Simulation summary

Calculations on neutral interstitial Cd in orthorhombic ZnCd₄S₄Te (No. 44) (30-atom cell, from the pure elements) with hybrid DFT (HSE06) (remark: doubtful: it includes the strain energy of another functional's geometry) yield a formation energy of 2.91 eV.
Calculations on CaNbRh2 (P4/mmm) with r2SCAN+D3(BJ) yield a density of states within about 0.2 eV of the Fermi level of 0.758 states/eV per atom and a mean Fermi velocity of 2.862 10⁵ m/s.
With DFT-PBEsol, we obtain for LaYNi2Ge4 (Amm2) (remark: without LO-TO splitting) a highest zone-center phonon of 296 cm⁻¹.
Calculations on orthorhombic InRh₂Mg (No. 63) with DFT-PBEsol (remark: doubtful: the cell and its end members may not have kept one structure) yield an energy of mixing from Rh3In and Mg3In in the P63/mmc structure of -387.8 meV/atom.
With DFT-PBEsol, we obtain for monoclinic BiMnCuSe₃ (010) (No. 11) (5.9 Å film) (remark: not the ground state) a largest spin moment on one atom of 3.542 μB.
Calculations on PbGe5Se6 (P-62m) with PET-OMat-S (machine-learned potential) (remark: doubtful: the cell and its end members may not have kept one structure) yield an energy of mixing from PbSe and GeSe in the P63/mmc structure of 17.15 meV/atom.
Calculations on monoclinic ZnY₆Se₅ (010) (No. 12) (6.1 Å film) with DFT (LDA) (remark: doubtful: it includes the strain energy of another functional's geometry) yield a surface energy of 1.13 J/m².
Calculations on Re replacing Ga in cubic spinel zinc gallate (6.25% Re) with DFT (LDA) (remark: doubtful: the moment doesn't fit the electron count, so bands are partly filled on this k-mesh) yield a net spin moment of the cell of 2.131 μB and a largest spin moment on one atom of 1.684 μB.